Computed values

HSE06 predicts that PbZrO3 (Cm) has a computed band gap of 3.63 eV.